DFT results

bare NiSi (010) substrate (Pnma axes, b < a, c), surface Si atom (bonded to 4 Ni and Si, and to N of the adsorbate; 0.1 Å above the adsorbate-free surface's top heavy atom) beside adsorbed atomic N, θ = 0.89 nm⁻² by RPBE ΔSCF on r2SCAN+rVV10 geometries (remark: its lab check passed, but had no case like this; the thin slab distorts; the surface is metastable, as it has a lower form) -> Si 2p3/2 BE (vs. E_F, one-point calibration to experiment) 99.70 eV, ΔBE(Si 2p3/2) vs. the substrate peak 0.03 eV
amorphous Si3N4 with 4.3 NH2 and 4.3 NH per nm², Si atom (bonded to 4 F, and to N of the surface) of intact adsorbed SiF4, coverage 0.86 per nm² by HSE06 ΔSCF on r2SCAN+rVV10 geometries (remark: its lab check passed, but had no case like this; one small patch, and a learned potential made the glass; the surface is metastable, as it has a lower form; at best metastable, as a reacted form is lower) -> BE(Si 2p3/2) relative to E_vac of the surface prior to adsorption (single-line experimental calibration) 108.29 eV, ΔBE(Si 2p3/2) vs. the substrate peak 3.02 eV
uncovered (111) face of CoSi2 with a terminal silicon–cobalt–silicon trilayer, surface Si atom (bonded to 3 Co and 3 Si, and to O of the adsorbate; 0.1 Å below the adsorbate-free surface's top heavy atom) beside reacted CF3COOH (split into OH (on Co and Si) and C2F3O (on Co and Si)), θ = 0.91 nm⁻² by PBEsol ΔSCF on r2SCAN+rVV10 geometries (remark: its lab check passed, but had no case like this; other products may be lower) -> Si 2p3/2 BE (vs. E_F, one-point calibration to experiment) 99.89 eV, ΔBE(Si 2p3/2) vs. the substrate peak 0.31 eV
Si0.5Ge0.5(100)-(2×1) slab whose dimer atoms each carry one H, surface Si atom (bonded to H, Si and Ge, and to Si of the adsorbate; 0.1 Å above the adsorbate-free surface's top heavy atom) beside reacted SiH2 (inserted into a surface Ge-Si bond), θ = 0.82 nm⁻² by PBEsol ΔSCF on r2SCAN+rVV10 geometries (remark: its lab check passed, but had no case like this; one random arrangement of the alloy; other products may be lower) -> BE(Si 2p3/2) relative to E_vac of the surface prior to adsorption (single-line experimental calibration) 104.22 eV, ΔBE(Si 2p3/2) vs. the substrate peak 0.14 eV